First-principles data

r²SCAN predicts that LaYTe₃ (Pnma) has a net magnetic moment μ of 0.00 μB per atom. r²SCAN+U gives Li₂Mn₃(BO₃)₃ (P1) a net magnetic moment μ of 0.00 μB per atom. r²SCAN+rVV10 gives Li₃Pd₄Sb (Im3̄m) a net magnetic moment μ of 0.00 μB per atom. r²SCAN+rVV10 predicts that double perovskite La₂ZnPtO₆ has a net magnetic moment μ of 0.00 μB per atom. HSEsol predicts that Nd₃Cu₃Sb₄ (I4̄3d) (remark: 4f moments left out) has a net magnetic moment μ of 0.00 μB per atom. r²SCAN gives AsPO5 (P41212) a net magnetic moment μ of 0.00 μB per atom. r²SCAN gives (CH7N4)2(C3H2N8) (P21) a net magnetic moment μ of 0.00 μB per atom. r²SCAN gives Ca₃Pr₃Si₄ (Amm2) (remark: 4f moments left out) a net magnetic moment μ of 0.00 μB per atom. r²SCAN gives Ag₂SiTe₂Se (Cmc2₁) a net magnetic moment μ of 0.00 μB per atom. r²SCAN+U predicts that magnesium dibromide (MgBr₂) (P3̄m1) has a net magnetic moment μ of 0.00 μB per atom. r²SCAN predicts that Er₃AsS₂ (P3̄m1) (remark: 4f moments left out) has a net magnetic moment μ of 0.00 μB per atom. HSE gives Y₄Zr₃O₁₂ (P1) a net magnetic moment μ of 0.00 μB per atom. r²SCAN+rVV10 gives CaCuSF (P4/nmm) a net magnetic moment μ of 0.00 μB per atom. r²SCAN+rVV10 predicts that La₅SbTe₄ (R3̄m) has a net magnetic moment μ of 0.00 μB per atom. r²SCAN gives Li3VS4 (I-42m) a net magnetic moment μ of 0.00 μB per atom. GGA-PBEsol predicts that delafossite CuScO2 (R-3m) has a net magnetic moment μ of 0.00 μB per atom. r²SCAN+U gives Zn₂Pt₃O₈ (C2/m) a net magnetic moment μ of 0.00 μB per atom. HSE gives Ga2AlTe3 (C2/m) a net magnetic moment μ of 0.00 μB per atom. r²SCAN predicts that NaAuSe₂ (P2₁/c) has a net magnetic moment μ of 0.00 μB per atom. r²SCAN+D4 gives ScSbSe₃ (P2₁/m) a net magnetic moment μ of 0.00 μB per atom. rev-vdW-DF2 predicts that aluminium monosulfide (AlS) (R3m) has a net magnetic moment μ of 0.00 μB per atom. r²SCAN gives D8m pentamolybdenum trisilicide a net magnetic moment μ of 0.00 μB per atom. PBE0 gives K₂SrP₄O₁₂ (I4̄) a net magnetic moment μ of 0.00 μB per atom. r²SCANh gives V₃MoO₆ (R3) a net magnetic moment μ of 0.00 μB per atom. HSE predicts that tribarium tungstate (Ba₃WO₆) (Fm3̄m) has a net magnetic moment μ of 0.00 μB per atom. r²SCAN+rVV10 gives HfTeSe4 (P2/m) a net magnetic moment μ of 0.00 μB per atom. r²SCAN+rVV10 gives La₃Mg₇In₄ (C2/m) a net magnetic moment μ of 0.00 μB per atom. r²SCAN+rVV10 gives HgAsP (R3m) a net magnetic moment μ of 0.00 μB per atom. r²SCAN predicts that Pt₄Ag₇ (Cm) has a net magnetic moment μ of 0.00 μB per atom. r²SCAN+rVV10 predicts that Dy₃BiO₃ (C2/m) (remark: 4f moments left out) has a net magnetic moment μ of 0.00 μB per atom. r²SCAN gives α-zinc(II) sulfate a net magnetic moment μ of 0.00 μB per atom. r²SCAN gives Ba₂Cd₃Bi₄ (Cmce) a net magnetic moment μ of 0.00 μB per atom.